First-principles data

Formula, Space group, Case, Theory, Calculated energy gap [eV]
rhombohedral Pt-Co-Ni compound PtCo3Ni, R3m, "+1.5% strain along the [010] axis, no transverse cell relaxation", HSEsol, 0.00